First-principles data

compound  system  functional  remark  result
amorphous SiO2 with 4.1 OH per nm²  reaction O-H* + SiH2(NEt2)2 → O-SiH(NEt2)2* + H2 (SiH2(NEt2)2 = bis(diethylamino)silane), 1.45 nm² cell  r2SCAN+rVV10  this method missed its lab check on barriers; one patch of a glass that a learned potential made; the adsorbed and transition states count from slightly different forms of the surface; the slab has a lower form  activation barrier (from the adsorbed state) 1.37 eV
H/Ge(111)  reaction GeH2(g) + H* → GeH3* (insertion in a surface bond) at a surface Ge atom, 1.25 nm² cell  ωB97M-V//r2SCAN+rVV10 with a CCSD(T) cluster correction  not checked against measurements; a barrierless path may exist  activation barrier (from the adsorbed state) 0.10 eV; transition-state energy (relative to the separated reactants) -0.53 eV; reverse barrier 1.72 eV